| Formula | Symmetry | Functional | Remark | Energy of mixing from K2TaNbO6 and Na2TaNbO6 in the P4/mmm structure [meV/atom] |
|---|---|---|---|---|
| KNaTaNbO6 | Pmmm | MACE-MPA-0 (machine-learned potential) | doubtful: the cell and its end members may not have kept one structure | 1.511 |